DFT results

formula & symmetry & method & remark & result \\
\hline
ZnIr$_{5}$Mo$_{4}$ & No. 123 & r2SCAN & - & elastic constant C$_{11}$ 602 GPa; elastic constant C$_{12}$ 104 GPa; elastic constant C$_{13}$ 213 GPa; elastic constant C$_{33}$ 452 GPa; elastic constant C$_{44}$ 194 GPa; elastic constant C$_{66}$ 108 GPa \\
Au$_{3}$Sc$_{2}$La & No. 123 & r2SCAN & - & elastic constant C$_{11}$ 121 GPa; elastic constant C$_{12}$ 88.8 GPa; elastic constant C$_{13}$ 77.0 GPa; elastic constant C$_{33}$ 154 GPa; elastic constant C$_{44}$ 33.0 GPa; elastic constant C$_{66}$ 47.5 GPa \\
Sn$_{3}$As$_{2}$Te$_{2}$S$_{4}$ & No. 166 & r²SCAN+rVV10 & - & elastic constant C$_{11}$ 99.8 GPa; elastic constant C$_{12}$ 26.4 GPa; elastic constant C$_{13}$ 27.2 GPa; elastic constant C$_{33}$ 51.9 GPa; elastic constant C$_{44}$ 26.0 GPa; elastic constant C$_{14}$ -12.6 GPa \\
NbLi$_{2}$O$_{3}$ & No. 12 & r2SCAN & - & elastic constant C$_{46}$ -18.6 GPa \\
Pb2YSbO6 & C2/c & r2SCAN & - & elastic constant C$_{11}$ 181 GPa; elastic constant C$_{12}$ 59.3 GPa; elastic constant C$_{13}$ 106 GPa; elastic constant C$_{22}$ 165 GPa; elastic constant C$_{23}$ 97.1 GPa; elastic constant C$_{33}$ 225 GPa \\
Ga$_{2}$Ba$_{3}$Se$_{6}$ & No. 15 & r²SCAN+rVV10 & - & elastic constant C$_{44}$ 12.3 GPa; elastic constant C$_{55}$ 18.5 GPa; elastic constant C$_{66}$ 14.8 GPa; elastic constant C$_{15}$ -0.7 GPa; elastic constant C$_{25}$ 0.5 GPa; elastic constant C$_{35}$ -2.4 GPa \\
winstanleyite (TiTe$_{3}$O$_{8}$) & - & r2SCAN & - & elastic constant C$_{11}$ 111 GPa; elastic constant C$_{12}$ 1.8 GPa; elastic constant C$_{44}$ 40.5 GPa \\
Sm$_{3}$SbO$_{3}$ & No. 12 & r2SCAN & - & elastic constant C$_{44}$ 41.2 GPa; elastic constant C$_{55}$ 47.4 GPa; elastic constant C$_{66}$ 42.0 GPa; elastic constant C$_{15}$ 4.3 GPa; elastic constant C$_{25}$ 2.5 GPa; elastic constant C$_{35}$ -7.3 GPa \\
bytízite (Cu$_{3}$SbSe$_{3}$) & - & r2SCAN & - & elastic constant C$_{11}$ 96.0 GPa; elastic constant C$_{12}$ 48.1 GPa; elastic constant C$_{13}$ 39.9 GPa; elastic constant C$_{22}$ 99.3 GPa; elastic constant C$_{23}$ 46.5 GPa; elastic constant C$_{33}$ 69.2 GPa \\
Ti$_{5}$Cu$_{2}$S$_{10}$ & No. 2 & r2SCAN & - & elastic constant C$_{11}$ 168 GPa; elastic constant C$_{12}$ 36.7 GPa; elastic constant C$_{13}$ 39.7 GPa; elastic constant C$_{22}$ 106 GPa; elastic constant C$_{23}$ 60.7 GPa; elastic constant C$_{33}$ 128 GPa \\
MgLa$_{4}$ & No. 87 & r2SCAN & - & elastic constant C$_{16}$ -4.4 GPa \\
RuBa$_{2}$O$_{2}$Se$_{2}$ & No. 12 & r2SCAN & - & elastic constant C$_{44}$ 24.7 GPa; elastic constant C$_{55}$ 26.3 GPa; elastic constant C$_{66}$ 34.2 GPa; elastic constant C$_{15}$ 2.9 GPa; elastic constant C$_{25}$ 2.4 GPa; elastic constant C$_{35}$ 0.6 GPa \\
Mg3Ni2In2 & R-3m & r2SCAN & - & elastic constant C$_{11}$ 145 GPa; elastic constant C$_{12}$ 90.4 GPa; elastic constant C$_{13}$ 31.7 GPa; elastic constant C$_{33}$ 108 GPa; elastic constant C$_{44}$ 32.8 GPa; elastic constant C$_{14}$ 3.5 GPa \\
PrVO3 & P21/c & r²SCAN+U & - & elastic constant C$_{11}$ 303 GPa; elastic constant C$_{12}$ 155 GPa; elastic constant C$_{13}$ 128 GPa; elastic constant C$_{22}$ 236 GPa; elastic constant C$_{23}$ 138 GPa; elastic constant C$_{33}$ 271 GPa \\
Al$_{10}$Si$_{2}$O$_{19}$ & No. 6 & r2SCAN & - & elastic constant C$_{46}$ 6.2 GPa \\
YB12H12 & C2/c & r2SCAN & elastically unstable & elastic constant C$_{11}$ 60.9 GPa; elastic constant C$_{12}$ 24.0 GPa; elastic constant C$_{13}$ 1.5 GPa; elastic constant C$_{22}$ 70.7 GPa; elastic constant C$_{23}$ 1.2 GPa; elastic constant C$_{33}$ 6.9 GPa \\
IrAgF$_{6}$ & No. 148 & r2SCAN & - & elastic constant C$_{15}$ 5.7 GPa \\
ScZr2PdCu2Al3 & Amm2 & r2SCAN & - & elastic constant C$_{44}$ 62.1 GPa; elastic constant C$_{55}$ 90.3 GPa; elastic constant C$_{66}$ 90.7 GPa \\
C8H6ClF3N2O4 & P-1 & r²SCAN+rVV10 & - & elastic constant C$_{11}$ 22.3 GPa; elastic constant C$_{12}$ 4.9 GPa; elastic constant C$_{13}$ 9.4 GPa; elastic constant C$_{22}$ 25.6 GPa; elastic constant C$_{23}$ 14.8 GPa; elastic constant C$_{33}$ 35.3 GPa \\
B2 MoW & No. 221 & r2SCAN & - & elastic constant C$_{11}$ 526 GPa; elastic constant C$_{12}$ 184 GPa; elastic constant C$_{44}$ 127 GPa \\
Al$_{2}$PdCr & No. 123 & r2SCAN & - & elastic constant C$_{11}$ 245 GPa; elastic constant C$_{12}$ 21.1 GPa; elastic constant C$_{13}$ 119 GPa; elastic constant C$_{33}$ 179 GPa; elastic constant C$_{44}$ 113 GPa; elastic constant C$_{66}$ 1.8 GPa \\
C2H4N8O6 & P-1 & r²SCAN+rVV10 & - & elastic constant C$_{44}$ 9.2 GPa; elastic constant C$_{55}$ 6.3 GPa; elastic constant C$_{66}$ 9.0 GPa; elastic constant C$_{14}$ 5.3 GPa; elastic constant C$_{15}$ -0.8 GPa; elastic constant C$_{16}$ -0.9 GPa \\
Mg3PtAl3Sn2 & P-62m & r2SCAN & - & elastic constant C$_{11}$ 120 GPa; elastic constant C$_{12}$ 47.3 GPa; elastic constant C$_{13}$ 45.5 GPa; elastic constant C$_{33}$ 132 GPa; elastic constant C$_{44}$ 33.9 GPa \\
Al$_{4}$IrLa & No. 63 & r2SCAN & - & elastic constant C$_{11}$ 190 GPa; elastic constant C$_{12}$ 37.5 GPa; elastic constant C$_{13}$ 73.8 GPa; elastic constant C$_{22}$ 157 GPa; elastic constant C$_{23}$ 48.8 GPa; elastic constant C$_{33}$ 148 GPa \\
Ag2IF·H2O & P21 & r²SCAN+rVV10 & - & elastic constant C$_{46}$ -2.2 GPa \\
Ga$_{2}$In$_{5}$ & No. 2 & r2SCAN & - & elastic constant C$_{24}$ -4.5 GPa; elastic constant C$_{25}$ 0.0 GPa; elastic constant C$_{26}$ 0.7 GPa; elastic constant C$_{34}$ -5.8 GPa; elastic constant C$_{35}$ 0.2 GPa; elastic constant C$_{36}$ -1.1 GPa \\
V$_{6}$SiP & No. 200 & r2SCAN & - & elastic constant C$_{11}$ 347 GPa; elastic constant C$_{12}$ 149 GPa; elastic constant C$_{44}$ 107 GPa \\
Co$_{3}$P$_{4}$O$_{14}$ & No. 14 & r²SCAN+U & - & elastic constant C$_{46}$ -11.5 GPa \\
Zn$_{6}$CuPtBa$_{2}$ & No. 166 & r2SCAN & - & elastic constant C$_{11}$ 98.8 GPa; elastic constant C$_{12}$ 54.4 GPa; elastic constant C$_{13}$ 44.4 GPa; elastic constant C$_{33}$ 82.4 GPa; elastic constant C$_{44}$ 28.5 GPa; elastic constant C$_{14}$ -20.6 GPa \\
MgAg$_{2}$F$_{8}$ & No. 14 & r2SCAN & - & elastic constant C$_{46}$ 1.5 GPa \\
Ru$_{2}$FeW & No. 123 & r2SCAN & - & elastic constant C$_{11}$ 360 GPa; elastic constant C$_{12}$ 161 GPa; elastic constant C$_{13}$ 274 GPa; elastic constant C$_{33}$ 368 GPa; elastic constant C$_{44}$ 185 GPa; elastic constant C$_{66}$ 161 GPa \\
Ir$_{4}$Y$_{3}$P$_{4}$ & No. 71 & r2SCAN & - & elastic constant C$_{11}$ 254 GPa; elastic constant C$_{12}$ 116 GPa; elastic constant C$_{13}$ 117 GPa; elastic constant C$_{22}$ 321 GPa; elastic constant C$_{23}$ 114 GPa; elastic constant C$_{33}$ 318 GPa \\